Simulation summary

* PtIr3 [#166], (11-20) slab, 5.5 Å film: HSE06 N(E) within ~0.2 eV of E_F 1.006 states/eV per atom
* WNbS3Te [#25]: r2SCAN+rVV10 lattice parameter a 3.352 Å, lattice constant b 12.87 Å, length of lattice vector c 5.793 Å
* GaIr2YCa [#44]: HSE06 N(E) within ~0.2 eV of E_F 0.437 states/eV per atom
* ScO (scandium monoxide) [#166], (11-20) slab, 6.6 Å film: r2SCAN+D3(BJ)-ATM workfunction 2.64 eV
* GaIn2Mg7 [#156]: r²SCAN lattice parameter a 4.808 Å, length of lattice vector c 11.62 Å
* Zn2AuY3 [#123]: PET-OMat-S (machine-learned potential) c44 38.70 GPa, ν (Hill average) 0.280, polycrystalline longitudinal elastic wave velocity v_l 3.869 km/s, transverse wave speed c_T in a polycrystalline solid 2.137 km/s, Debye temperature (elastic) 249.3 K
* Y8FeGa2 [C2/m], (100) surface, 8.5 Å film: PBEsol workfunction 3.17 eV
* ordered Sc0.75In0.25N [#65], Y_Sc (site 3 of 3), 1 in 12: PBEsol ΔE_sub 0.65 eV
* Hf2MnB2 [P4/mbm]: SevenNet-l3i5 (machine-learned potential) (remark: without LO-TO splitting) highest Γ-point phonon frequency 724 cm^-1
* ZnCuAgY3Mg3 [#174], Zn_i^{×}, 27-atom cell: MS0 (remark: doubtful: a label or description may not fit the structure that was computed) N(E) within ~0.4 eV of E_F 0.698 states/eV per atom
* Al2Tl4Mg2Ca [#12]: r²SCAN (remark: doubtful: the cell and its end members may not have kept one structure) mixing energy relative to Ca3Tl4Al2 and Mg3Tl4Al2 in the C2/m structure 2.062 meV per atom
* W2Rh9Zn [P4/mmm], Ga substituting for Zn, 1 in 4: r2SCAN+D3(BJ)-ATM ΔE_sub -0.73 eV